- AlAs0.8125Sb0.1875/In0.3125Al0.0625Ga0.625As on InP(001): HSE06 + SOC conduction band step from AlAs$_{0.8125}$Sb$_{0.1875}$ to In$_{0.3125}$Al$_{0.0625}$Ga$_{0.625}$As -0.544 eV, valence band step from In$_{0.3125}$Al$_{0.0625}$Ga$_{0.625}$As to AlAs$_{0.8125}$Sb$_{0.1875}$ -0.236 eV, theoretical band gap of AlAs$_{0.8125}$Sb$_{0.1875}$ 1.491 eV, theoretical band gap of In$_{0.3125}$Al$_{0.0625}$Ga$_{0.625}$As 0.711 eV
- junction between NaNbO$_{3}$ and AgTaO$_{3}$, strained to SrTiO$_{3}$ (001): a dielectric-dependent hybrid + SOC (remark: this method failed a lab check: barrier for electrons) conduction band step from NaNbO$_{3}$ to AgTaO$_{3}$ 0.521 eV